Simulation summary

Task: estimate the r2SCAN result for VP₂ (No. 12) (uniaxially strained by +1.6% along [001]).
Answer: lowest Γ-point phonon frequency excluding acoustic modes (imaginary reported as negative) 222.5 cm⁻¹

Q: What does HSE06 give for Au6TeSe6 (R-3m)?
A: The cell volume per atom is 23.7 Å^3/atom.

Task: estimate the SevenNet-l3i5 (machine-learned potential) result for LiTlI₂ (No. 63) (remark: without LO-TO splitting).
Answer: highest-frequency Γ mode without LO–TO splitting 286 cm⁻¹

Q: What does HSE06 give for Zn₂Cd₄SeTe₅ (No. 156)?
A: The ΔH_f is -0.62 eV/atom.

Task: estimate the PET-OMat-S+D3(BJ) (machine-learned potential) result for ScInS₃ (No. 11).
Answer: lowest Γ-point phonon frequency excluding acoustic modes (imaginary reported as negative) 30.21 cm⁻¹

Q: What does LDA give for Ga₂NAs (No. 160) (at p = 6 GPa)?
A: The density of states within about 0.2 eV of the Fermi energy is 0.133 states/eV per atom.

Task: estimate the MACE-MPA-0 (machine-learned potential) result for MoTi₃N₄ (No. 47) (remark: without LO-TO splitting).
Answer: highest-frequency Γ mode without LO–TO splitting 535 cm⁻¹

Task: estimate the vdW-DF3-opt2 result for YPdP (No. 194).
Answer: lowest Γ-point phonon frequency excluding acoustic modes (imaginary reported as negative) 28.80 cm⁻¹

Task: estimate the PET-MAD-S 1.6 (machine-learned potential) result for Mg₃CdTe₄ (No. 215) (uniaxially strained by -1.5% along [111]).
Answer: cell volume per atom 33.9 Å^3/atom

Task: estimate the HSE06 result for V₇Ge (No. 200).
Answer: cell volume per atom 13.1 Å^3/atom

Q: What does LDA give for SrCa₃S₄ (No. 166)?
A: The lowest Γ-point phonon frequency excluding acoustic modes (imaginary reported as negative) is 93.17 cm⁻¹.

Q: What does LAK give for PbCdSn₂Se₄ (No. 10)?
A: The ΔH_f is -0.47 eV/atom.

Q: What does r2SCAN give for Ga₂SiTe (No. 122) (uniaxially strained by -2% along [001])?
A: The lowest Γ-point phonon frequency excluding acoustic modes (imaginary reported as negative) is 64.19 cm⁻¹.

Task: estimate the r2SCAN result for K₂NaAs (No. 216).
Answer: conduction-band effective mass 0.15 mₑ

Q: What does HSE06 give for Al5Ga3O12 (P1) (remark: doubtful: the cell isn't fully relaxed)?
A: The ΔH_mix relative to Ga₂O₃ (Pbcn) and Al₂O₃ (Pbcn) is 2.679 meV/atom.

Q: What does PBEsol give for Pd₄Ag (No. 166)?
A: The cell parameter a is 2.753 Å, the cell length c is 34.09 Å, the density ρ is 11.88 g/cm3 and the average nearest-neighbor distance is 2.749 Å.

Q: What does r2SCAN give for anti-rutile Ti₂N (+1.5% axial strain along [110] at fixed cross-section)?
A: The lowest Γ-point phonon frequency excluding acoustic modes (imaginary reported as negative) is 77.78 cm⁻¹.

Task: estimate the PET-OMAD-S (machine-learned potential) result for Au₂CdSnSeTe₃ (No. 8) (remark: without LO-TO splitting).
Answer: highest-frequency Γ mode without LO–TO splitting 188 cm⁻¹

Task: estimate the MACE-MPA-0 (machine-learned potential) result for SrCdCu₄O₆ (No. 25) (+1.2% equibiaxial strain in (001)).
Answer: elastic strain energy 2.226 meV/atom and average of the two in-plane principal stresses (tension taken as positive) 2.313 GPa

Task: estimate the PET-OMAD-S+D3(BJ) (machine-learned potential) result for InGa4PAs4 (R3m) (+0.75% biaxial strain in the (0001) plane) (remark: without LO-TO splitting).
Answer: highest-frequency Γ mode without LO–TO splitting 358 cm⁻¹

Q: What does r2SCAN give for Au₄Si (No. 121)?
A: The density of states within about 0.2 eV of the Fermi energy is 0.104 states/eV per atom, the isotropically averaged Drude plasma energy is 3.498 eV, the basal-plane Drude plasma energy ħω_p is 3.241 eV, the c-axis Drude plasma frequency is 3.963 eV, the product of resistivity and electron mean free path, averaged over directions is 40.09 10⁻¹⁶ Ω m² and the basal-plane resistivity scaling figure of merit (ρ_0λ) is 43.34 10⁻¹⁶ Ω m².

Task: estimate the r2SCAN result for Ca2Al3 (Immm).
Answer: cell parameter a 4.382 Å, unit-cell parameter b 5.742 Å, cell length c 9.740 Å, density ρ 2.183 g/cm3 and average nearest-neighbor distance 2.902 Å

Q: What does rev-vdW-DF2 give for CsK2Au3Bi2 (R-3m)?
A: The ΔH_f is -0.38 eV/atom.

Task: estimate the HSE06 result for BaCdSnO4 (Pmc21).
Answer: computed energy gap 3.07 eV

Task: estimate the r2SCAN result for Sn3Si7 (I-4m2) (on the lattice of Ge3Si7) (remark: without LO-TO splitting).
Answer: highest-frequency Γ mode without LO–TO splitting 549 cm⁻¹

Q: What does HSE06 give for LiSrCuF6 (P312)?
A: The magnetization M is 0.22 μB/atom.

Q: What does LDA give for ZrTiGe₂O₈ (No. 71)?
A: The cell volume per atom is 10.2 Å^3/atom.

Q: What does r2SCAN give for Ti2Rh4SiGe (Cmmm) (-0.75% biaxial strain in the (001) plane) (remark: without LO-TO splitting)?
A: The highest-frequency Γ mode without LO–TO splitting is 360 cm⁻¹.

Task: estimate the PBEsol result for SrHfPdAs₂ (No. 119) (remark: without LO-TO splitting).
Answer: highest-frequency Γ mode without LO–TO splitting 219 cm⁻¹

Task: estimate the SCAN+rVV10 result for Mg2Ta2O7 (C2/m).
Answer: ΔH_f -3.10 eV/atom

Task: estimate the HSE06 result for TiGaSi (Cmcm) (remark: without LO-TO splitting).
Answer: highest-frequency Γ mode without LO–TO splitting 401 cm⁻¹

Task: estimate the HSE06 result for K₂AuAs (No. 63).
Answer: conduction-band effective mass 0.32 mₑ